DFT results

DFT (PBEsol) gives RhBi4 [P4/nbm] an average DOS within approximately ±0.2 eV of the Fermi level of 0.536 states/eV per atom, a modulus of rigidity (Hill average) of 19.14 GPa, a modulus of elasticity (Hill average) of 52.61 GPa, a C11 of 128.8 GPa, a C12 of 52.75 GPa and a C13 of 49.93 GPa.